[WC] cubic TiIrCoAl in F-43m, No. 216: magnetization M = 0.2 μB/atom